formula  space group  case  method  remark  result
SnGe  P63mc  (10-10) surface, 3.7 Å film, hydrogen-capped  r2SCAN meta-GGA  -  slab thickness between the outermost non-H nuclei 1.200 angstrom; shortest distance between non-H atoms 2.618 angstrom
Mo1 Se1 Te1  P6₃mc, hexagonal  freestanding sheet, number of layers: 2  PBE+D3(BJ)  doubtful  electron affinity (EA) 4.70 eV